DFT results

formula & space group & method & mean nearest-neighbour (NN) distance of molybdenum for a coordination number of 10 [angstrom] \\
\hline
Mo3WGe8 & Immm & r2SCAN & 2.710 \\